DFT results

## AlTe, atomically thin sheet
LDA results
VBM depth below vacuum: 5.01 eV

## Ga₂Ni₇Ti₄ (space group Pbam, orthorhombic)
GGA-PBE results
ΔHf: -0.39 eV/atom

## O₄SiZr (space group Cmmm, orthorhombic)
GGA-PBE results
directionally averaged hole effective mass (harmonic mean): 1.810 m_0
GH: 120.6 GPa
polycrystalline Young's modulus (Hill): 308.1 GPa
experiment: O4SiZr (phase not stated): shear modulus = 109 GPa (isotropic average), Young's modulus = 195 GPa (298 K)

## Cu₂H₂OS (space group Pm, monoclinic), +0.8% (001) biaxial strain
GGA-PBE results
lowest q = 0 optical phonon frequency ν_opt (minus sign if imaginary): -54.44 1/cm